Computed values

* polar orthorhombic (Pca21) ZrO2 with N on 1.56% of the anion sites and H on 1.56% of the anion sites, stress-free, Zr32O62NH cell, uniform polarization reversal through the tetragonal structure: DFT-LDA (remark: not checked against measurements) transition-state energy for polarization switching, relative to the initial polar state 35.1 meV per formula unit, energy offset of the reversed-polarization state from the starting state, without dopant migration 2.3 meV per formula unit, spontaneous polarization Ps (half the switched charge along c) 54.7 μC/cm2
* HfO2 (Pca21), F on O's site next to Mg on Hf's site, in its lowest form at each charge: r²SCAN (remark: not checked against measurements) ΔV_rel (q = -3, EF = EV) 6.7 Å3, charge-state -3 relaxation volume, Fermi level pinned to the conduction band edge 1.3 Å3, strain derivative of the defect formation energy, dE_f/dε, for biaxial tension in the (001) plane, q = -3, EF at the VBM -2 meV/%, strain coefficient of the formation energy for uniaxial stress along [100], tension positive, charge state q = -3, EF = VBM 44 meV/%
* α-quartz silica (P3₂21), complex formed by a substitutional Al impurity at the Si site and a substitutional As impurity at the Si site, net spin 1 μB at charge +1 and 0 μB at charge 0: r²SCAN (remark: such values missed their lab check) effective phonon energy ħΩ in charge state +1, along the +1/0 configuration coordinate 33 meV, Franck–Condon energy EFC in final charge state 0, from the ground-state geometry of initial charge state +1 0.63 eV, Huang–Rhys factor S for relaxation in charge state 0 from the geometry of charge state +1 10, effective phonon energy ħΩ in charge state 0, along the +1/0 configuration coordinate 40 meV, PL FWHM (0 K, electron capture, initial charge +1) 0.55 eV
* CH₃CH(CH₃)OH* → CH₃CH(CH₃)O* + H* on Ru(0001) precovered with 2.9 CH₂CHCH₂/nm², 1.02 nm² cell: optB88-vdW//rev-vdW-DF2 (remark: the same calculation in rev-vdW-DF2 missed its lab check on clean surfaces' barriers) activation energy from the adsorbed reactant 0.51 eV
* decomposition of CHCCHCC* to CCCHCC* + H* on the Al/Co termination of CoAl(110) in the presence of preadsorbed aluminum (14.3 atoms/nm²), 0.91 nm² cell: RPBE//rev-vdW-DF2 (remark: the surface itself rearranges) activation energy from the adsorbed reactant 1.74 eV, Ea of the reverse step, with the products adsorbed apart as the reference 1.91 eV, difference in gas-referenced transition-state energy between the covered and clean surfaces (covered − clean) 1.81 eV
* zinc-blende GaAs (F-43m), O on As's site next to Sn on Ga's site, charge +1, spin 1/2, about C3v symmetry, nucleus: Ga with 4 As at 2.44 to 2.47 Å, 4.15 Å from the atom with the most spin, mean of 3 alike: PBEsol on HSE06 geometries (remark: this charge is never the stable one) net spin within the atom's Voronoi cell 0.021 electrons
* HfAl₂O₅ in the amorphous state, reaction Al-O + HCl → Al-Cl + H-O of one molecule with one Al-O bond, at one 1.99 Å bond picked for a low transition state, with the attacked Al bonded to 5 O, and the leaving O to 2 Al and 1 Hf at angles of 86° and 130° to the bond: PBE0-D3(BJ) on r2SCAN+rVV10 geometries (remark: a learned potential made the glass; the molecule falls apart with no barrier) calculated Γ-point band gap of the product supercell 6.47 eV
* amorphous In-Ga-Zn oxide (In:Ga:Zn = 3:1:1), 14 Ga atoms, defect-free, quenched sample 7: r2SCAN with semicore states (remark: such values missed their lab check; a learned potential made the glass) mean absolute C_Q(⁷¹Ga) (all sites) 19.9 MHz, mean abs(C_Q) of ⁷¹Ga (6 sites, Ga–O CN = 4) 20.7 MHz, mean abs(C_Q) of ⁷¹Ga (8 sites, Ga–O CN = 5) 19.3 MHz
* zinc-blende SiGe (F-43m), Ag on Si's site, an ordered alloy, net spin 2 μB at charge -1 and 1 μB at charge -2: DD-r2SCAN (remark: the spin is unsure) ΔQ in the one-dimensional configuration coordinate diagram (-1/-2) 2.57 amu^½ Å, largest shift in atomic position between the relaxed -1 and -2 charge states 0.12 Å
* cubic ordered Ga₀.₇₅Al₀.₂₅P (P4̄3m), substitutional W impurity at the Ga site, an ordered alloy: r2SCAN with HSE06 band edges 0–0 transition energy for hole capture starting from charge state 0 1.17 eV, E_rel (h⁺ capture at q = 0) 0.08 eV, PL FWHM (300 K, hole capture, initial charge 0) 0.15 eV
* erbium-doped ZrO₂, antipolar orthorhombic phase (Pbca), 6.25% of cation sites doped, 1.56% of oxygen sites vacant as compensation, clamped to the polar phase's (001) plane at +2% biaxial strain, in its own lowest orientation, one quasi-random Zr30Er2O63 cell: HSE06 on r2SCAN+rVV10 geometries (remark: not checked against measurements) energy difference from the polar Pca2_1 film, E − E_film(Pca2_1) -8.8 meV per formula unit
* otherwise H-covered Si(110), band of the bend of SiH bonded to three Si (8 modes per cell) beside the reacting site before the step SiCl4(g) → SiCl3* + Cl* (at two bonded surface atoms (bare Si and bare Si)), 1.3 nm² cell: r2SCAN+rVV10 ω_harm (lowest mode of the band) 605 1/cm, harmonic wave number of the uppermost mode in the band 644 1/cm
* B at the Σ13 (431)[1̄11] STGB in bcc W, most stable site, one solute atom per 1.02 nm²: r²SCAN shortest B-W distance from the solute 2.20 Å, Bader partial charge of the B impurity atom -1.07 e, volume of the Voronoi polyhedron around the B solute 11.8 Å3
* 4H-silicon carbide, complex formed by a substitutional vanadium impurity at the Si site and the C vacancy, 4H polytype, charge +2, spin 1/2, on the hexagonal site of C and the quasi-cubic site of Si, about Cs symmetry, nucleus: Si with 3 C at 1.84 to 1.86 Å, 2.94 Å from the atom with the most spin: r2SCAN on HSE06 geometries (remark: the isotropic part lacks core polarization) A_iso(²⁹Si) 12.7 MHz, anisotropic ²⁹Si hyperfine constant b (A∥ = a + 2b) -0.98 MHz
* conversion of surface-bound Ir(N,N′-dimethylacetamidinato)(CO)₂ into Ir(CH₃NC(CH₃)NCH₂)(CO)₂* and an adsorbed H atom on a (111) iridium surface with a coadsorbed NH layer of 5.6 per nm², 1.61 nm² cell, Me-amd: N,N'-dimethylacetamidinate: harmonic transition-state theory on RPBE//rev-vdW-DF2 (remark: the layer has a lower arrangement that the search missed; the layer rearranges into a higher form than its reference, and a lower one may exist; the search may have missed a lower arrangement of the layer; may be too fast, as any rise to the separated fragments isn't counted) decadic logarithm of the reactive sticking coefficient at 300 °C in the absence of blocking by the layer -22.9
* interstitial H near the orthorhombic HfO₂(100)/amorphous SiO₂ interface, 0.7 Å into the amorphous SiO2 from interface 1, bonded to 1 O at charge +1, bonded to 1 Si at charge -1: HISS (remark: one site in one model; the same calculation in HSE06 missed its lab check) trap energy above the o-HfO₂ valence band maximum, +1/-1 transition 4.81 eV
* adsorbate-free β-phase Mo₂N(001), ordered monolayer of the thiol C8H18S (R-SH → RS* + ½ H2, R = octyl), 5.54 molecules per nm², 1 per cell: BEEF-vdW on rev-vdW-DF2 geometries (remark: not checked against measurements; r2SCAN+rVV10's magnetism here may be an artefact) substrate work function before coating 4.06 eV
* heavily doped ZnTe (F-43m) with 3.12% substitution of Zn by Na ([Na] = 5.6×10²⁰ cm⁻³), periodic array of neutral dopants, at the undoped r2SCAN+rVV10 lattice, no spin-orbit coupling: r²SCAN (remark: not checked against measurements) Fermi level depth below the valence band maximum (undoped host, rigid-band approximation, same hole concentration) 0.160 eV, rigid-band density of states at the Fermi level of the undoped host at the same hole concentration 5.3e+21 per eV per cm³
* polar orthorhombic (Pca21) HfO2 with Y on 6.25% of the cation sites and compensating vacancies on 1.56% of the O sites, (111) film at 0% biaxial strain, one quasi-random Hf30Y2O63 cell, lowest unconstrained path found for polarization reversal in 32 formula units: DFT-LDA (remark: not checked against measurements) transition-state energy for polarization switching, relative to the initial polar state 49.1 meV per formula unit
* Al-terminated NiAl(100) with an adlayer of CH₃C, 1.0 nm² cell: RPBE//rev-vdW-DF2 (remark: not checked against measurements; the surface itself rearranges) mean energy of formation per adsorbate from CH₄(g) and H₂(g) at 9.0 per nm² 3.00 eV
* the reaction RuO4* → RuO3* + O* on Ru/Si-terminated CsCl-type RuSi(110) precovered with 14.4 Si per nm², 0.97 nm² cell: harmonic transition-state theory on rev-vdW-DF2 (remark: this method missed its lab check on clean surfaces' barriers; the surface itself rearranges; the barrier may be far too high, as the top wasn't joined to the reactant; no saddle, as the path falls straight to the products; may be too fast, as any rise to the separated fragments isn't counted; further bonds break past the saddle) log10 of the probability of reaction per surface impingement from the gas at 300 °C 0.0
* clean (111) surface of rhodium, band of the symmetric Ti-Cl stretch of Cl bonded to Rh and Ti (mixed with the Rh-Cl stretch of Cl bonded to Rh and Ti; one mode per cell) at the reacting site after the step TiCl4 → TiCl3* + Cl*, 1.0 nm² cell: r2SCAN+rVV10 (remark: not checked against measurements; the product may have lower forms) IR band intensity per simulation cell (electric field along the surface normal) 15 km/mol
* ordered Hf₀.₅Zr₀.₅O₂ (Pc), complex formed by a substitutional La impurity at the Zr site and a substitutional Ta impurity at the Hf site, polar orthorhombic phase, Hf and Zr in alternate (001) planes, charge +1, spin 1/2, about C1 symmetry, nucleus: O with 1 O at 2.07 Å, 1 Hf at 2.08 Å, 1 Zr at 2.12 Å and 1 La at 2.32 Å, with the most spin: HSE (remark: a lower, rearranged state exists) ¹⁷O isotropic hyperfine coupling constant -60.5 MHz, anisotropic ¹⁷O hyperfine coupling constant b (A∥ = a + 2b) -86.6 MHz, ¹⁷O quadrupole coupling constant -9.04 MHz, asymmetry of the EFG tensor 0.39, net spin within the atom's Voronoi cell 0.527 electrons, s-orbital spin population in the atom's PAW sphere 0.011 electrons
* single interstitial Nb atom in a-Ti₃₈B₂₅N₃₇, relaxed from the largest voids, mean over sites: r²SCAN (remark: this method missed its lab check; a learned potential made the glass; the glass settled further at some sites; single hops understate the barrier to diffusion) lowest hopping barrier (single jump) 2.27 eV, saddle-point energy of the lowest-barrier hop relative to bulk Nb 1.82 eV